With harmonic transition-state theory on RPBE//rev-vdW-DF2, we obtain for NH* → H* + N* on Al/Rh-terminated RhAl(110) a decadic logarithm of the forward rate coefficient in s⁻¹ at 200 °C of -4.8, a decadic logarithm of the forward rate coefficient in s⁻¹ at 300 °C of -1.6, a decadic logarithm of the forward rate coefficient in s⁻¹ at 400 °C of 0.6 and a base-10 logarithm of the per-site reverse rate constant in s⁻¹ at 300 °C and unit coverages of 4.1.
With r2SCAN+rVV10, we obtain for the reaction MoO2Cl2 → MoO2Cl* + Cl* (dissociative adsorption) on adsorbate-free W(110) (1.13 nm² surface cell) (remark: not checked against measurements) an energy change on going from the separated reactants to the product of -5.13 eV and a reaction energy at the most stable site found, from separated reactants to product of -5.66 eV.
With HSE06 on r2SCAN geometries, we obtain for a Zn atom (bonded to 4 O; 3.02 Å from the defect) at interstitial H (charge -1; as H on metal; nearest metals Ga at 1.6 Å, Zn at 2.0 Å, Ga at 2.7 Å, Ga at 2.8 Å and Zn at 3.0 Å) in a-InGaZnO₄ model prepared by cooling at 3 K/ps (remark: such values missed their lab check; a learned potential made the glass; usually not the lowest form at this charge) a ⁶⁷Zn quadrupolar coupling constant C_Q of -25.5 MHz.
Calculations on slip by [001] on (010) in PtSi [Pnma] (between atomic planes 1.80 Å apart, axes b < a < c) with PBEsol on r2SCAN geometries (remark: not checked against measurements) yield an unstable stacking energy, atoms relaxed only perpendicular to the fault plane of 1631 mJ/m².
With DFT (LDA), we obtain for lanthanum-doped tetragonal Hf₀.₅Zr₀.₅O₂ (space group P42/nmc) with La on 6.25% of its cation sites and compensating vacancies on 1.56% of its O sites (epitaxial constraint: polar phase (111), biaxial strain +1%, orientation of lowest energy for this phase, 1 SQS, Hf₁₅Zr₁₅La₂O₆₃) (remark: not checked against measurements; the tetragonal cell is distorted, and is tetragonal only on average) a shortest pseudocubic lattice parameter of 5.069 Å, a length of the middle pseudocubic axis of 5.087 Å and a longest pseudocubic lattice constant of 5.171 Å.
With RPBE, we obtain for D022 VNi₃ (remark: not checked against measurements) a Fermi surface area (both spin channels included) of 24.9 Å⁻², a ⟨v_F⟩ of 3.36 ×10⁵ m/s and a density of states at the Fermi level of 0.627 states/(eV atom).
With DD-r2SCAN, we obtain for the Ag_Si defect in 4H-silicon carbide [P6₃mc] (at the h site of Si, total magnetic moment 2 μ_B for q = +1 and 3 μ_B for q = 0) a mass-weighted structural difference ΔQ = (Σ m_i ΔR_i²)^½ between charge states +1 and 0 of 0.59 amu^½ Å and a peak atomic displacement for the +1/0 charge-state pair of 0.04 Å.
Calculations on solid Al2(NEt2)2H4 (molecular solid, space group: P21/c, formula units per primitive cell: 2) with rev-vdW-DF2 yield a calculated density of 1.030 g/cm³, a lattice parameter along the unique axis of 12.836 Å and a wavenumber of the lowest-lying optical phonon at the Brillouin zone center of 18 cm⁻¹.
With scalar-relativistic PBE0, we obtain for the indium–xenon neutral-atom pair in isolation (most stable electronic state found, E = 0 for the dissociated atoms) (remark: not checked against measurements) an interaction energy at a separation of 0.8 Å of 756.7 eV, an interaction energy at a separation of 0.9 Å of 483.2 eV, an interaction energy at a separation of 1 Å of 308.6 eV, an interaction energy at a separation of 1.1 Å of 200.0 eV, an interaction energy at a separation of 1.2 Å of 132.8 eV and an interaction energy at a separation of 1.3 Å of 90.24 eV.
Calculations on the reaction [CH3S]* + Ru(tmm)(CO)3 → [CH3S]Ru(tmm)(CO)2* + CO (Ru(tmm)(CO)3 = tricarbonyl(trimethylenemethane)ruthenium) at a full inhibitor layer of methanethiol (bound by MeSH → CH3S* + ½ H2; 6.3 per nm²) on clean ruthenium (0001) surface (1.57 nm² supercell) with r2SCAN+rVV10 (remark: not checked against measurements) yield a reaction energy from the separated reactants to the adsorbed products of 1.14 eV.
With r2SCAN on HSE06 geometries, we obtain for the Cᵢ defect in corundum (aluminum oxide) (charge +1, spin 1/2, about C1 symmetry, nucleus: O with 4 Al at 1.86 to 2.00 Å, 2.4 Å from the atom with the most spin) (remark: this charge is never the stable one; in a test radical the isotropic part was over 25% off the all-electron value) an isotropic part of the ¹⁷O hyperfine tensor of -35.1 MHz and a uniaxial hyperfine constant b of the oxygen-17 nucleus (A∥ = a + 2b) of -8.27 MHz.
With DFT-r2SCAN, we obtain for the H_i-N_i defect pair in molybdenum [Im3̄m] (108-site supercell, pair separation 2.09 Å, 1 common host neighbor, H coordinated by 4 Mo and N by 4 Mo) a change in total relaxation volume on association of the two defects of 0.1 Å³, a largest displacement among the host lattice atoms of 0.36 Å, a Bader charge on H of -0.49 e, a shortest hydrogen-molybdenum distance of 1.74 Å, a Bader charge on N of -1.47 e and a shortest nitrogen-molybdenum distance of 1.93 Å.
Calculations on Magnéli phase V₅O₉ with r2SCAN+rVV10//rev-vdW-DF2 (remark: open d shells are described poorly without a U; only collinear orders in a small cell were searched) yield a total magnetic moment per formula unit of 7 μ_B and a maximum on-site magnetic moment of 1.54 μ_B.
With rev-vdW-DF2, we obtain for the reaction SiHOCH(CH2N(CH3)2)(CH3)* → dmap* + SiH* on Ni/Si-terminated NiSi(111) (dmap: 1-dimethylamino-2-propoxide) (remark: this method missed its lab check; the surface itself rearranges; the saddle has no imaginary mode on a rigid slab; the barrier may be too low, as DFT didn't follow the whole path) a barrier height from the adsorbed reactant to the transition state of 0.02 eV.
With r2SCAN+rVV10//rev-vdW-DF2, we obtain for Al(N(CH3)2)2 adsorbed on Al-terminated γ-TiAl(110) (remark: the same calculation in rev-vdW-DF2 missed its lab check; the slab's lower magnetic state isn't used) an E_f (vs. Al(s), CH₄(g), NH₃(g), H₂(g)) of 1.35 eV.
Calculations on the fluorine–germanium neutral-atom pair in isolation (most stable electronic state found, E = 0 for the dissociated atoms) with scalar-relativistic MP2 (remark: not checked against measurements) yield an interaction energy at a separation of 1 Å of 36.03 eV, an interaction energy at a separation of 1.1 Å of 17.78 eV, an interaction energy at a separation of 1.2 Å of 7.145 eV, an interaction energy at a separation of 1.3 Å of 1.044 eV, an interaction energy at a separation of 1.4 Å of -2.374 eV and an interaction energy at a separation of 1.5 Å of -4.204 eV.